DFT results

Crystal; Space group; System; Method; Remark; Result
Al2Cu3; -; thin film exposing the (001) face, t_film ≈ 10 Å, surface ∥ parent {103}_tet; DFT-PBEsol; -; "a 2.960 Å; cell length b 8.621 Å; average nearest-neighbor distance 2.453 Å; thickness d from the bottommost to the topmost atom 7.995 Å"
rhombohedral NiGe (nickel germanide); R-3m; -; DFT (LDA); -; "DOS near EF (about ±0.2 eV) 0.641 states/eV per atom; average Fermi velocity 4.322 10⁵ m/s"
S-phase Al2CuMg(001) slab; -; d_slab = 10.6 Å; BLYP; -; WF 3.6 eV
monoclinic CoNi2Ru; Cm; -; MACE-MPA-0 (machine-learned potential); -; cell volume per atom 12 Å³ per atom
monoclinic AgIn(100) slab; C2/m; d_slab = 4.9 Å; vdW-DF-C09; -; calculated energy gap 0.0 eV
MgNiO2; R-3m; -; DFT (LDA); -; largest on-site spin moment 1.504 μB
KNaSe; Pnma; (100) surface, 8.1 Å film; HSE06@PBE; -; ionisation energy 4.1 eV
triclinic Ba2SSe3; P1; -; DFT-PBE; -; "directional harmonic mean hole mass ⟨1/mh*⟩⁻¹ 1.210 m_e; Hill shear modulus 12.53 GPa; Hill-averaged Young's modulus 33.19 GPa; highest Γ-point phonon frequency of the simulation cell 336.0 cm-1; ΔE_mix vs. C2/c BaS2 and C2/c BaSe2 10.86 meV/atom; Poisson's ratio νH in the Hill approximation 0.324"
ZrTiSi2; Pmn21; (100) surface, 5.6 Å film; DFT (LDA); -; DOS near EF (about ±0.2 eV) 0.555 states/eV per atom
trigonal SSe5Sn4Te2; P3m1; substitutional Bi impurity at the Te site (site 1 of 2), with 16.7% bismuth; PBE+D3(BJ); -; "a 3.859 Å; c 24.84 Å; average nearest-neighbor distance at the 3-coordinate dopant site 3.004 Å; change in average atomic volume 1.440 %"
cubic Cu (copper); Fm-3m; (001) surface, d_slab = 10.7 Å; DFT-PBEsol; -; "average nearest-neighbor distance 2.509 Å; distance between the top and bottom atomic planes of the slab 8.882 Å; shortest interatomic distance 2.498 Å"
cubic Mg3P2 (magnesium phosphide); Pn-3m; (111) surface, d_slab = 7.0 Å; DFT-PBE; -; ionisation energy 4.3 eV
orthorhombic MnSeO3 (manganese selenite); Pnma; (100) surface, d_slab = 6.0 Å; DFT-PBEsol; not the ground state; CBM depth below vacuum 4.3 eV
WSSe; P-3m1; sheet, 1 layer; WC; doubtful; CBM depth below vacuum 3.3 eV
orthorhombic Cl5INa6; Cmmm; neutral interstitial Li, 24 atoms/cell; SCAN; -; "calculated maximum gap around the Fermi energy 5.146 eV; calculated HOMO-LUMO gap 0.000 eV"
monoclinic MoNi4Ti(110) slab; C2/m; d_slab = 10.1 Å; DFT-PBEsol; -; "average nearest-neighbor distance 2.450 Å; distance between the top and bottom atomic planes of the slab 8.884 Å; shortest interatomic distance 2.374 Å"
Ru2NiSi6; Immm; -; DFT-PBE; -; DOS near EF (about ±0.2 eV) 0.364 states/eV per atom
Hf2NbN3; Cmcm; (001) surface, 6.7 Å film; DFT-PBEsol; -; "average nearest-neighbor distance 2.147 Å; distance between the top and bottom atomic planes of the slab 4.673 Å; shortest interatomic distance 2.003 Å"
GeSiO4; P21/c; -; DFT-PBEsol; -; "calculated maximum gap around the Fermi energy 3.016 eV; calculated HOMO-LUMO gap 3.016 eV"
orthorhombic O4SiSn; Cmmm; -; DFT-PBEsol; -; "a 6.276 Å; cell length b 6.438 Å; c 2.956 Å; mass density 5.862 g/cm³; average nearest-neighbor distance 1.839 Å; mean interatomic distance between tin and its 6 nearest neighbouring atoms 2.040 Å"
rhombohedral Y2Se3 (yttrium(III) selenide); R-3m; two-dimensional structure, 2L; DFT-r2SCAN; -; CBM depth below vacuum 4.7 eV
In3NP2; Pm; O substituting for N (site 2 of 2), 1 in 4; DFT (LDA); doubtful: it includes the strain energy of another functional's geometry; substitutional energy -2.2 eV
orthorhombic Al3As2GaSb2; Fmm2; -; DFT-PBE; -; "directional harmonic mean hole mass ⟨1/mh*⟩⁻¹ 0.130 m_e; Hill shear modulus 33.45 GPa; Hill-averaged Young's modulus 83.61 GPa; highest Γ-point phonon frequency of the simulation cell 338.1 cm-1; ΔE_mix vs. P-4m2 Al2SbAs and P-4m2 Ga2SbAs 2.555 meV/atom; Poisson's ratio νH in the Hill approximation 0.250"
tetragonal MgC2 (magnesium acetylide); I4/mmm; (001) surface, d_slab = 14.1 Å; DFT-PBEsol; -; calculated smallest valence-to-conduction band gap at the same k-point 2.154 eV
PbSiCSn; Pmm2; sheet, 2 layers; rev-vdW-DF2; -; calculated energy gap 0.0 eV
orthorhombic Ba2GeSi; Amm2; -; DFT-PBEsol; -; DOS near EF (about ±0.2 eV) 0.348 states/eV per atom
InGaPAs; R3m; (11-20) surface, 4.1 Å film; DFT (LDA); -; ionisation energy 5.5 eV
rhombohedral BiGeSbSe4; R3m; neutral Se vacancy (next to 3 Ge and 3 Sb), 28-atom supercell, referenced to the pure elements; rev-vdW-DF2; -; formation energy E_f 1.8 eV
MgZn4Te5; R3m; (11-20) surface, 8.8 Å film; DFT-PBE; -; ionisation energy 5.3 eV
orthorhombic S4TaW; Pmma; two-dimensional structure, 2L; optB88-vdW; -; DOS near EF (about ±0.2 eV) 0.433 states/eV per atom
CoPt2Ni; Pmmm; (110) surface, 8.7 Å film; DFT-PBEsol; -; calculated energy gap 0.0 eV
Sn2SSe3; P21/m; sheet, 1 layer; PBE+D3(BJ); -; directional harmonic mean hole mass ⟨1/mh*⟩⁻¹ 0.353 m_e